First-principles data

InB3N2P2 (Imm2) / PBE+D3(BJ) / D_calc: 3.446 g/cm^3 / mean NN distance: 1.715 Å / lattice parameter a: 3.062 Å / b-axis lattice constant: 13.50 Å / lattice parameter c: 5.529 Å / average In-site bond length (3 nearest neighbors): 2.059 Å